Relaxed structures from a DFT study of Zr on Si's site at the perfect 60° dislocation in Si (Fd-3m)

They can include metastable forms and reference structures, such as a clean host or a free molecule. Learned potentials proposed many of the starting structures, and made any amorphous part.

The defect in the dipole's cell (Si575Zr, charge +1, net moment 1 μB), relaxed in r2SCAN:
576
Lattice="18.2425 -18.9558 -1.0481 21.6862 18.9558 0.6063 0 0 15.3992" pbc="T T T"
Si 17.629 -2.763 -0.054
Si 23.803 -0.438 -0.122
Si 25.931 0.409 -0.088
Si 19.807 -16.2 -0.004
Si 15.424 -15.432 0.026
Si 22.097 -15.403 0.014
Si 15.478 -3.599 0.006
Si 22.099 -3.578 -0.016
Si 24.308 -2.769 0.016
Si 15.614 -13.084 0.112
Si 22.265 -13.036 0.066
Si 17.825 -12.255 0.074
Si 24.542 -12.276 0.112
Si 17.878 -9.896 0.098
Si 24.589 -9.882 0.113
Si 20.091 -9.094 0.079
Si 13.494 -6.835 0.136
Si 20.041 -6.731 0.054
Si 26.841 -6.664 0.142
Si 15.638 -5.952 0.082
Si 22.253 -5.941 0.06
Si 11.297 -3.179 0.139
Si 13.529 -9.154 0.16
Si 26.847 -9.087 0.179
Si 29.094 -5.778 0.213
Si 29.097 -3.33 0.181
Si 11.328 -9.889 0.322
Si 10.894 -0.93 0.329
Si 31.525 -2.634 0.355
Si 32.199 -0.318 0.446
Si 9.125 -6.149 0.466
Si 38.781 -0.425 0.502
Si 34.474 0.404 0.509
Si 6.911 -6.797 0.583
Si 9.142 -3.862 0.579
Si 4.989 -2.742 0.747
Si 34.869 2.747 0.666
Si 30.737 3.817 0.84
Si 33.002 6.761 0.855
Si 5.431 -0.408 0.962
Si 7.707 0.312 1.035
Si 1.133 0.413 0.962
Si 30.787 6.106 0.961
Si 8.399 2.62 1.133
Si 28.597 9.85 1.107
Si 28.583 3.098 1.24
Si 26.486 6.708 1.223
Si 26.421 9.054 1.247
Si 10.847 3.287 1.348
Si 10.843 5.74 1.303
Si 13.089 9.054 1.326
Si 24.301 13.071 1.338
Si 17.682 5.909 1.443
Si 24.313 5.916 1.39
Si 13.098 6.629 1.37
Si 19.893 6.707 1.439
Si 19.839 9.071 1.403
Si 15.344 9.858 1.381
Si 22.049 9.876 1.372
Si 22.097 12.237 1.39
Si 15.389 12.254 1.377
Si 17.662 13.019 1.412
Si 24.456 15.422 1.411
Si 29.043 0.847 1.46
Si 15.633 2.723 1.508
Si 17.842 3.544 1.531
Si 24.479 3.565 1.498
Si 17.826 15.389 1.458
Si 20.112 16.187 1.468
Si 22.325 2.735 1.558
Si 13.98 -0.457 1.679
Si 16.121 0.387 1.676
Si 20.529 -0.423 1.755
Si 22.702 0.393 1.78
Si 16.481 -16.235 1.934
Si 18.728 -15.401 1.924
Si 18.754 -3.573 1.889
Si 14.379 -2.808 1.926
Si 20.938 -2.769 1.887
Si 27.133 -0.339 1.879
Si 18.914 -13.042 1.989
Si 14.567 -12.26 2.049
Si 21.156 -12.243 1.99
Si 21.21 -9.876 2.005
Si 16.789 -9.099 2.028
Si 23.45 -9.092 2.028
Si 16.733 -6.746 2.009
Si 23.412 -6.714 1.997
Si 18.918 -5.933 1.971
Si 25.647 -5.905 2.043
Si 12.365 -3.905 2.042
Si 25.533 -3.524 1.974
Si 27.774 -2.642 2.044
Si 14.604 -9.924 2.082
Si 27.973 -9.929 2.123
Si 12.434 -6.188 2.113
Si 30.231 -6.633 2.156
Si 32.517 -5.883 2.25
Si 10.233 -9.162 2.285
Si 32.637 -3.493 2.285
Si 34.982 -2.76 2.343
Si 31.226 0.689 2.339
Si 10.228 -6.862 2.353
Si 35.484 -0.427 2.429
Si 37.753 0.38 2.444
Si 5.866 -5.967 2.53
Si 8.126 -2.952 2.538
Si 5.939 -3.639 2.636
Si 33.941 3.622 2.637
Si 31.739 2.945 2.712
Si 34.047 5.949 2.75
Si 10.847 -0.894 2.775
Si 2.179 -0.393 2.888
Si 4.469 0.409 2.928
Si 29.709 6.824 2.937
Si 8.567 -0.669 2.954
Si 4.945 2.744 2.987
Si 29.696 9.127 3.009
Si 7.295 3.464 3.058
Si 7.416 5.854 3.095
Si 27.544 6.04 3.194
Si 9.708 6.592 3.205
Si 11.964 9.891 3.235
Si 25.328 9.896 3.169
Si 25.354 12.234 3.227
Si 12.159 2.624 3.331
Si 27.636 3.72 3.288
Si 14.292 5.874 3.317
Si 23.204 6.723 3.309
Si 16.485 9.069 3.315
Si 23.145 9.076 3.284
Si 18.723 9.858 3.327
Si 18.772 12.227 3.334
Si 21.012 13.028 3.325
Si 14.411 3.492 3.4
Si 21.019 5.912 3.366
Si 16.527 6.688 3.355
Si 21.186 15.39 3.382
Si 23.427 16.227 3.359
Si 12.694 0.305 3.507
Si 19.006 2.746 3.48
Si 25.556 2.789 3.457
Si 21.191 3.553 3.463
Si 17.224 -0.424 3.647
Si 23.895 -0.406 3.737
Si 19.387 0.398 3.651
Si 19.801 -16.197 3.842
Si 22.104 -3.564 3.834
Si 17.637 -2.767 3.804
Si 26.047 0.476 3.779
Si 15.454 -15.431 3.879
Si 22.089 -15.396 3.861
Si 22.262 -13.031 3.915
Si 17.832 -12.253 3.924
Si 17.883 -9.892 3.947
Si 20.095 -9.089 3.929
Si 20.045 -6.724 3.901
Si 15.64 -5.955 3.939
Si 22.259 -5.931 3.908
Si 15.489 -3.6 3.853
Si 11.224 -2.994 3.852
Si 24.318 -2.751 3.867
Si 15.621 -13.077 3.955
Si 24.539 -12.272 3.96
Si 24.588 -9.88 3.962
Si 13.541 -9.179 4.04
Si 26.846 -9.085 4.027
Si 13.511 -6.868 4.041
Si 26.837 -6.662 3.989
Si 29.081 -3.327 4.014
Si 29.09 -5.776 4.053
Si 11.336 -9.9 4.178
Si 31.509 -2.654 4.202
Si 9.138 -6.091 4.304
Si 32.096 -0.328 4.257
Si 34.419 0.404 4.339
Si 6.924 -6.75 4.426
Si 9.138 -3.793 4.404
Si 38.792 -0.429 4.358
Si 34.913 2.735 4.531
Si 5.013 -2.745 4.606
Si 30.803 3.789 4.719
Si 33.012 6.748 4.711
Si 5.529 -0.42 4.849
Si 1.121 0.417 4.809
Si 30.799 6.087 4.825
Si 7.875 0.291 4.97
Si 8.43 2.626 4.992
Si 28.601 9.898 4.955
Si 26.424 6.867 5.08
Si 26.395 9.176 5.096
Si 28.724 2.967 5.235
Si 10.86 3.296 5.206
Si 10.849 5.744 5.158
Si 24.3 5.949 5.24
Si 13.101 6.631 5.222
Si 13.091 9.055 5.179
Si 15.346 9.857 5.232
Si 22.056 9.875 5.218
Si 22.1 12.237 5.238
Si 15.393 12.251 5.229
Si 24.31 13.062 5.175
Si 17.686 5.908 5.295
Si 19.899 6.705 5.288
Si 19.843 9.071 5.252
Si 17.666 13.015 5.263
Si 17.832 15.382 5.309
Si 24.472 15.417 5.261
Si 20.113 16.184 5.317
Si 15.634 2.727 5.362
Si 22.31 2.754 5.412
Si 17.856 3.542 5.392
Si 24.451 3.598 5.36
Si 13.851 -0.498 5.504
Si 16.02 0.379 5.515
Si 20.549 -0.416 5.591
Si 22.708 0.41 5.602
Si 18.763 -3.571 5.744
Si 20.946 -2.763 5.738
Si 27.24 -0.333 5.749
Si 16.496 -16.234 5.793
Si 18.739 -15.402 5.782
Si 18.916 -13.042 5.842
Si 21.158 -12.243 5.844
Si 23.414 -6.709 5.848
Si 18.93 -5.93 5.822
Si 12.295 -3.729 5.807
Si 25.54 -3.515 5.823
Si 14.384 -2.806 5.765
Si 14.592 -12.27 5.905
Si 14.628 -9.944 5.942
Si 21.211 -9.874 5.856
Si 16.8 -9.093 5.88
Si 23.452 -9.089 5.879
Si 16.746 -6.738 5.86
Si 12.39 -6.054 5.929
Si 25.65 -5.898 5.893
Si 27.789 -2.65 5.893
Si 27.973 -9.923 5.972
Si 30.229 -6.622 6.003
Si 10.243 -9.132 6.123
Si 32.519 -5.881 6.099
Si 32.641 -3.491 6.133
Si 10.223 -6.831 6.192
Si 34.985 -2.761 6.19
Si 31.366 0.656 6.243
Si 35.465 -0.425 6.259
Si 37.747 0.383 6.286
Si 5.882 -5.944 6.386
Si 8.189 -2.942 6.412
Si 29.087 0.904 6.399
Si 5.983 -3.616 6.5
Si 34.003 3.632 6.501
Si 31.819 2.945 6.583
Si 34.071 5.958 6.605
Si 2.159 -0.397 6.72
Si 4.429 0.416 6.739
Si 4.939 2.747 6.828
Si 29.714 6.867 6.772
Si 29.703 9.165 6.848
Si 8.77 -0.719 6.911
Si 7.292 3.478 6.898
Si 7.414 5.863 6.94
Si 27.589 3.91 7.023
Si 27.509 6.192 7
Si 25.317 9.948 7.041
Si 9.706 6.599 7.053
Si 23.147 9.09 7.142
Si 11.963 9.899 7.084
Si 25.358 12.275 7.089
Si 12.16 2.595 7.187
Si 14.29 5.867 7.169
Si 21.026 5.92 7.223
Si 16.525 6.686 7.205
Si 23.209 6.734 7.173
Si 16.485 9.066 7.165
Si 18.723 9.856 7.176
Si 18.772 12.225 7.185
Si 21.011 13.025 7.174
Si 21.18 15.387 7.231
Si 23.419 16.218 7.201
Si 19.038 2.754 7.347
Si 25.593 2.805 7.274
Si 14.405 3.484 7.25
Si 21.234 3.565 7.345
Si 12.759 0.283 7.431
Si 17.232 -0.412 7.467
Si 19.412 0.405 7.488
Si 17.635 -2.755 7.649
Si 23.837 -0.399 7.564
Si 25.971 0.46 7.577
Si 19.808 -16.203 7.7
Si 15.475 -15.432 7.745
Si 22.097 -15.404 7.716
Si 15.483 -3.589 7.709
Si 22.112 -3.558 7.684
Si 24.322 -2.738 7.713
Si 15.629 -13.08 7.818
Si 22.266 -13.035 7.767
Si 24.542 -12.274 7.813
Si 17.836 -12.249 7.778
Si 17.886 -9.889 7.8
Si 24.591 -9.878 7.814
Si 20.098 -9.085 7.781
Si 13.503 -6.822 7.835
Si 20.049 -6.72 7.755
Si 26.843 -6.653 7.839
Si 15.646 -5.943 7.783
Si 22.262 -5.925 7.76
Si 11.302 -3.168 7.838
Si 13.543 -9.14 7.859
Si 26.848 -9.08 7.878
Si 29.095 -5.766 7.906
Si 29.099 -3.31 7.866
Si 11.343 -9.864 8.021
Si 10.894 -0.921 8.029
Si 31.535 -2.644 8.057
Si 9.132 -6.128 8.167
Si 38.785 -0.426 8.214
Si 32.212 -0.336 8.156
Si 34.488 0.396 8.217
Si 6.915 -6.76 8.283
Si 9.146 -3.845 8.279
Si 4.989 -2.744 8.446
Si 34.942 2.732 8.396
Si 30.817 3.861 8.528
Si 33.027 6.787 8.55
Si 5.429 -0.409 8.661
Si 7.706 0.311 8.734
Si 1.136 0.408 8.668
Si 30.812 6.149 8.66
Si 8.396 2.619 8.831
Si 28.599 9.895 8.806
Si 29.046 0.988 8.875
Si 26.417 6.9 8.94
Si 10.845 3.288 9.046
Si 28.638 3.257 8.953
Si 10.842 5.74 9.002
Si 13.09 9.054 9.026
Si 26.388 9.199 8.958
Si 24.303 13.068 9.038
Si 17.685 5.913 9.144
Si 24.315 5.949 9.102
Si 13.098 6.629 9.069
Si 19.896 6.711 9.139
Si 19.841 9.075 9.103
Si 15.346 9.857 9.082
Si 22.051 9.88 9.073
Si 22.097 12.24 9.09
Si 15.392 12.252 9.081
Si 17.665 13.018 9.114
Si 24.457 15.42 9.11
Si 15.636 2.728 9.209
Si 17.848 3.549 9.234
Si 24.591 3.602 9.239
Si 17.829 15.387 9.164
Si 20.115 16.186 9.171
Si 22.407 2.77 9.297
Si 13.981 -0.451 9.381
Si 16.122 0.392 9.379
Si 20.567 -0.4 9.461
Si 27.226 -0.275 9.524
Si 22.753 0.424 9.483
Si 18.74 -15.4 9.637
Si 18.767 -3.559 9.591
Si 14.383 -2.799 9.627
Si 20.955 -2.75 9.588
Si 16.498 -16.237 9.659
Si 18.92 -13.039 9.693
Si 14.574 -12.252 9.749
Si 21.161 -12.238 9.693
Si 21.217 -9.868 9.706
Si 16.794 -9.091 9.729
Si 23.457 -9.079 9.729
Si 16.74 -6.737 9.709
Si 23.424 -6.697 9.696
Si 18.927 -5.921 9.671
Si 25.66 -5.881 9.741
Si 12.37 -3.893 9.743
Si 25.557 -3.49 9.668
Si 27.802 -2.605 9.737
Si 14.609 -9.917 9.783
Si 27.973 -9.928 9.82
Si 12.444 -6.173 9.813
Si 30.23 -6.629 9.852
Si 10.251 -9.128 9.982
Si 32.518 -5.884 9.953
Si 32.635 -3.496 9.991
Si 34.98 -2.761 10.048
Si 31.172 0.741 9.974
Si 10.239 -6.834 10.054
Si 35.471 -0.426 10.147
Si 5.865 -5.958 10.238
Si 8.126 -2.947 10.241
Si 37.747 0.381 10.155
Si 5.938 -3.632 10.34
Si 33.97 3.634 10.331
Si 31.765 2.968 10.408
Si 34.054 5.957 10.446
Si 10.845 -0.891 10.475
Si 2.183 -0.398 10.593
Si 4.472 0.405 10.631
Si 29.739 6.908 10.623
Si 8.566 -0.666 10.655
Si 4.945 2.742 10.689
Si 29.712 9.195 10.707
Si 7.295 3.463 10.758
Si 7.417 5.853 10.795
Si 27.524 6.282 10.867
Si 9.708 6.593 10.904
Si 11.963 9.894 10.932
Si 25.314 9.93 10.916
Si 12.155 2.624 11.028
Si 27.808 4.046 10.969
Si 14.29 5.874 11.016
Si 23.2 6.731 11.024
Si 16.485 9.069 11.016
Si 23.141 9.085 10.991
Si 18.723 9.858 11.028
Si 18.774 12.227 11.037
Si 25.347 12.259 10.95
Si 21.014 13.028 11.027
Si 14.405 3.493 11.096
Si 21.017 5.919 11.071
Si 16.526 6.689 11.055
Si 21.188 15.389 11.085
Si 23.431 16.22 11.064
Si 12.692 0.306 11.207
Si 19.018 2.749 11.178
Si 25.743 2.882 11.234
Si 21.207 3.562 11.169
Si 17.231 -0.423 11.345
Si 19.398 0.402 11.348
Si 23.956 -0.365 11.444
Si 22.129 -3.535 11.534
Si 17.638 -2.767 11.504
Si 26.144 0.513 11.481
Si 19.808 -16.198 11.55
Si 15.438 -15.429 11.589
Si 22.094 -15.396 11.565
Si 22.265 -13.031 11.616
Si 17.831 -12.249 11.625
Si 17.886 -9.886 11.647
Si 20.101 -9.079 11.628
Si 20.056 -6.71 11.6
Si 15.635 -5.961 11.639
Si 22.274 -5.911 11.607
Si 15.488 -3.603 11.553
Si 11.222 -2.993 11.553
Si 24.358 -2.726 11.573
Si 15.618 -13.075 11.657
Si 24.54 -12.271 11.659
Si 24.589 -9.879 11.661
Si 13.525 -9.194 11.739
Si 26.847 -9.084 11.725
Si 13.504 -6.879 11.741
Si 26.838 -6.661 11.687
Si 29.089 -3.332 11.705
Si 29.089 -5.779 11.751
Si 11.314 -9.925 11.873
Si 31.492 -2.644 11.897
Si 32.004 -0.296 11.932
Si 9.137 -6.089 12.009
Si 34.363 0.424 12.034
Si 6.923 -6.748 12.134
Si 9.136 -3.792 12.107
Si 38.792 -0.431 12.062
Si 34.886 2.748 12.245
Si 5.014 -2.746 12.313
Zr 28.509 1.994 12.33
Si 30.546 3.748 12.279
Si 32.974 6.716 12.399
Si 1.122 0.417 12.51
Si 30.752 6.042 12.499
Si 5.532 -0.421 12.553
Si 7.877 0.29 12.673
Si 8.431 2.625 12.693
Si 28.6 9.902 12.666
Si 26.436 6.859 12.849
Si 26.398 9.171 12.83
Si 10.859 3.295 12.905
Si 10.848 5.744 12.857
Si 24.306 5.948 12.946
Si 13.1 6.631 12.92
Si 13.09 9.056 12.877
Si 15.345 9.857 12.933
Si 22.051 9.876 12.925
Si 15.392 12.25 12.932
Si 22.099 12.238 12.943
Si 24.309 13.062 12.9
Si 17.68 5.906 12.994
Si 19.893 6.705 12.992
Si 19.84 9.071 12.955
Si 17.664 13.014 12.964
Si 17.83 15.381 13.012
Si 24.473 15.417 12.974
Si 20.112 16.183 13.019
Si 15.624 2.723 13.053
Si 22.332 2.76 13.108
Si 17.843 3.539 13.08
Si 24.489 3.594 13.09
Si 13.847 -0.504 13.201
Si 16.015 0.374 13.21
Si 20.564 -0.413 13.282
Si 22.731 0.417 13.305
Si 18.765 -3.571 13.441
Si 20.951 -2.762 13.437
Si 16.485 -16.233 13.495
Si 18.732 -15.402 13.482
Si 18.913 -13.043 13.541
Si 21.156 -12.244 13.542
Si 23.413 -6.713 13.547
Si 18.93 -5.93 13.521
Si 12.289 -3.742 13.506
Si 25.546 -3.53 13.53
Si 14.377 -2.815 13.464
Si 27.247 -0.396 13.53
Si 14.572 -12.275 13.6
Si 14.618 -9.95 13.64
Si 21.21 -9.876 13.555
Si 16.793 -9.097 13.578
Si 23.45 -9.092 13.577
Si 16.744 -6.742 13.558
Si 12.379 -6.07 13.629
Si 25.65 -5.91 13.596
Si 27.806 -2.697 13.6
Si 27.974 -9.924 13.67
Si 30.228 -6.622 13.704
Si 10.223 -9.165 13.823
Si 32.515 -5.872 13.796
Si 32.632 -3.479 13.829
Si 10.213 -6.858 13.891
Si 34.977 -2.754 13.886
Si 35.438 -0.415 13.944
Si 31.292 0.679 13.937
Si 37.73 0.384 13.978
Si 5.882 -5.952 14.095
Si 8.187 -2.946 14.115
Si 5.983 -3.623 14.205
Si 31.639 2.984 14.203
Si 33.877 3.641 14.172
Si 34.044 5.954 14.301
Si 2.161 -0.394 14.421
Si 4.432 0.417 14.44
Si 29.051 0.749 14.523
Si 4.944 2.748 14.53
Si 27.73 3.541 14.49
Si 29.678 6.8 14.463
Si 29.686 9.11 14.545
Si 8.77 -0.723 14.614
Si 7.295 3.478 14.599
Si 7.415 5.864 14.64
Si 27.547 5.902 14.652
Si 9.707 6.599 14.752
Si 23.146 9.083 14.842
Si 11.963 9.899 14.783
Si 25.328 9.916 14.777
Si 25.364 12.252 14.808
Si 12.158 2.591 14.886
Si 14.402 3.481 14.948
Si 14.287 5.866 14.868
Si 21.02 5.914 14.922
Si 16.522 6.684 14.905
Si 23.204 6.727 14.876
Si 16.482 9.064 14.865
Si 18.719 9.855 14.878
Si 18.77 12.223 14.886
Si 21.008 13.025 14.876
Si 21.179 15.385 14.932
Si 23.416 16.223 14.905
Si 19.01 2.746 15.027
Si 25.61 2.762 14.999
Si 21.197 3.554 15.02
Si 12.757 0.277 15.129
Si 17.226 -0.421 15.157
Si 19.404 0.398 15.175
